At the rev-vdW-DF2//r2SCAN+rVV10 level, the reaction O-GaMe2* → O-Ga(CH2)* + CH4 (hydrogen transfer between ligands; following O-H* + GaMe3 → O-GaMe2* + CH4; the grafted Ga is bonded to one O and one OH of the surface) on α-cristobalite SiO₂(101) terminated by 4.9 non-geminal single silanol groups per nm² (1.63 nm² cell) (remark: not checked against measurements; a lower path may exist; other bonds change too) shows an energy barrier of the reverse surface reaction, from adsorbed products of 4.04 eV.

At the RPBE//r2SCAN+rVV10 level, the etch step (*Si)2(*SiH)Si(OH) + HF(g) + HF(g) → (*Si)2(*SiH)SiF + HF(g) + H2O(g) (HF replacing OH, with a second HF as the proton's relay) on one-OH-one-H-per-dimer Si(100)-(2×1) with all OH on the same side of the row (1.18 nm² cell) (remark: r2SCAN+rVV10 missed its lab check on barriers; a barrierless path may exist; a higher saddle may lie on the way; the saddle covers only a later part of the step; the saddle covers only part of the step) shows a transition-state energy relative to the adsorbed products of 0.65 eV.

According to r2SCAN+rVV10, the etch step (*Si)Si(OH)3 + H2O(g) + H2O(g) → *SiH + H2O(g) + Si(OH)4(g) (H2O breaking the last Si-Si back bond, with a second H2O as the proton's relay; once the site has reacted with 2 H2O) on dimerized Si₀.₅Ge₀.₅(100)-(2×1) with all dimer atoms singly capped by hydrogen (at the Si that starts bonded to O at 1.63, O at 1.64, O at 1.65 and Si at 2.36 Å, whose 2.36 Å bond breaks, 1.22 nm² cell) (remark: this method missed its lab check on barriers; may include the relief of strain in an etched pit; one random arrangement of the alloy) has a backward activation energy E_a,b (adsorbed products as reference) of 1.92 eV.